Calculated properties

1. monoclinic HfO2 [P2_1/c], Te_O defect, 3-coordinate O site, mean O–Hf bond length 2.08 Å, spin-only moments 0 μB (charge +2) and 1 μB (charge +1): DD-r2SCAN (remark: it has rearranged away from the named sites; a lower electronic state was found; one charge is never the lowest (negative U); from an extrapolated curve; such barriers missed their lab check, and real ones can be far lower) classical electron-capture energy barrier from the crossing of the configuration-coordinate curves, initial charge +2 0.28 eV
2. InGaZnO4 [P2/m], Tc on Ga's site, with its cations ordered, net spin 2 μB at charge +2 and 3 μB at charge +1: HSE06 (remark: from an extrapolated curve; such barriers missed their lab check, and real ones can be far lower) classical electron-capture energy barrier from the crossing of the configuration-coordinate curves, initial charge +2 0.04 eV, Marcus barrier for electron capture in charge state +2 0.03 eV, Marcus hole-capture barrier, q = +1 0.10 eV
3. Si, Cu_Si defect, spin magnetic moments of 1 and 0 μB in charge states 0 and -1, respectively: DD-r2SCAN (remark: the spin is unsure; a lower electronic state was found; the carrier changes its orbital on the way; from an extrapolated curve; such barriers missed their lab check, and real ones can be far lower) classical activation energy for hole capture at charge -1, from the CC diagram 0.46 eV
4. α-quartz SiO2, N_i defect, spin-polarized, total moment 0 μB at charge state -1 and 1 μB at charge state -2, not the lowest-energy structure but a metastable one at charge state -1: HSE06 (remark: a lower electronic state was found; one charge is never the lowest (negative U); one vibration describes it poorly; such barriers missed their lab check, and real ones can be far lower) classical electron-capture energy barrier from the crossing of the configuration-coordinate curves, initial charge -1 0.54 eV
5. β-Si3N4, Va_Si defect, spin magnetic moments of 0 and 1 μB in charge states -2 and -3, respectively: DD-r2SCAN (remark: a lower electronic state was found; one vibration describes it poorly; such barriers missed their lab check, and real ones can be far lower) classical electron-capture energy barrier from the crossing of the configuration-coordinate curves, initial charge -2 0.03 eV, Marcus barrier for electron capture in charge state -2 0.06 eV
6. sapphire (Al2O3), S_O defect, spin magnetic moments of 0 and 1 μB in charge states +4 and +3, respectively: DD-r2SCAN (remark: it has rearranged away from the named sites; one charge is never the lowest (negative U); an unsure charge correction; the carrier changes its orbital on the way; from an extrapolated curve; such barriers missed their lab check, and real ones can be far lower) classical electron-capture energy barrier from the crossing of the configuration-coordinate curves, initial charge +4 1.37 eV
7. monoclinic ZrO2 [P21/c], Co on Zr's site, net spin 5 μB at charge 0 and 4 μB at charge -1: DD-r2SCAN (remark: from an extrapolated curve; such barriers missed their lab check, and real ones can be far lower) classical electron-capture energy barrier from the crossing of the configuration-coordinate curves, initial charge 0 2.40 eV, Marcus barrier for electron capture in charge state 0 2.19 eV
8. cubic In2O3, O_i defect, spin magnetic moments of 1 and 0 μB in charge states +1 and 0, respectively: r2SCAN (remark: such barriers missed their lab check, and real ones can be far lower) classical electron-capture energy barrier from the crossing of the configuration-coordinate curves, initial charge +1 0.01 eV
9. AlN, N_Al defect, spin-polarized, total moment 1 μB at charge state -3 and 0 μB at charge state -4, not the lowest-energy structure but a metastable one at charge state -3: HISS (remark: an unsure charge correction; one vibration describes it poorly; such barriers missed their lab check, and real ones can be far lower) classical electron-capture energy barrier from the crossing of the configuration-coordinate curves, initial charge -3 0.06 eV, Marcus barrier for electron capture in charge state -3 0.04 eV
10. 4H-SiC, Cu_Si defect, at the h site of Si, total magnetic moment 3 μ_B for q = 0 and 2 μ_B for q = -1: r2SCAN (remark: from an extrapolated curve; such barriers missed their lab check, and real ones can be far lower) classical electron-capture energy barrier from the crossing of the configuration-coordinate curves, initial charge 0 1.81 eV
11. Ge, N_Ge–Si_Ge complex, spin magnetic moments of 1 and 0 μB in charge states 0 and -1, respectively: HSE06 (remark: the carrier changes its orbital on the way; from an extrapolated curve; such barriers missed their lab check, and real ones can be far lower) classical electron-capture energy barrier from the crossing of the configuration-coordinate curves, initial charge 0 0.05 eV, classical activation energy for hole capture at charge -1, from the CC diagram 0.00 eV
12. GaN, Cd_Ga defect, spin magnetic moments of 1 and 0 μB in charge states 0 and -1, respectively: DD-r2SCAN (remark: from an extrapolated curve; such barriers missed their lab check, and real ones can be far lower) classical activation energy for hole capture at charge -1, from the CC diagram 0.10 eV, Marcus hole-capture barrier, q = -1 0.05 eV
13. zincblende SiGe, Va_Ge–F_i complex, chemically ordered alloy, total spin moment of 2 μ_B in the -1 charge state and 1 μ_B in the -2 charge state: HISS (remark: the spin is unsure; the carrier changes its orbital on the way; such barriers missed their lab check, and real ones can be far lower) classical electron-capture energy barrier from the crossing of the configuration-coordinate curves, initial charge -1 0.02 eV, Marcus barrier for electron capture in charge state -1 0.02 eV, Marcus hole-capture barrier, q = -2 1.64 eV